First-principles data

Er2Os3Ga10 (#127) / r2SCAN / states at Fermi level with spin-orbit coupling: 0.19 per eV per atom
Sr3PdSn3Ge2 (#189) / r2SCAN / states at Fermi level with spin-orbit coupling: 0.35 per eV per atom
Y2PdAu3Ga4 (#115) / r2SCAN / states at Fermi level with spin-orbit coupling: 0.45 per eV per atom
Ba3BiSc2O9 (#164) / r2SCAN / states at Fermi level with spin-orbit coupling: 0.32 per eV per atom
Ti3Mn2Ir (#123) / r2SCAN / states at Fermi level with spin-orbit coupling: 0.45 per eV per atom / cohesive energy with spin-orbit coupling: 4.94 eV/atom
Hf3Pd12Zn (P4/mmm) / r2SCAN / states at Fermi level with spin-orbit coupling: 0.37 per eV per atom
Au6Zn2In (#12) / r2SCAN / states at Fermi level with spin-orbit coupling: 0.27 per eV per atom
ScIrAl5 (#123) / r2SCAN / states at Fermi level with spin-orbit coupling: 0.27 per eV per atom / cohesive energy with spin-orbit coupling: 4.73 eV/atom